formula, symmetry, theory, E_surf [J/m2]
Nb15Al3Sn2(11-1) slab, "P2/m, no. 10", DFT (r2SCAN), 2.22
Rb3K(BF4)4(001) slab, "Pm, no. 6", DFT (r2SCAN), 0.15